DFT results

- adsorbate-free Ru(0001), Mg atom (bonded to 2 C, and to 4 Ru of the surface) of intact adsorbed MgCp2, coverage = 0.99/nm2: r2SCAN+rVV10 (remark: partly dissociated, with a bond stretched by over 18%) internuclear distance of the magnesium-carbon bond 2.27 Å, shortest Mg(adsorbate)–Ru(surface) bond length 2.59 Å, largest Mg(adsorbate)–Ru(surface) bond distance 3.12 Å, height above the topmost non-hydrogen atom of the adsorbate-free surface 2.1 Å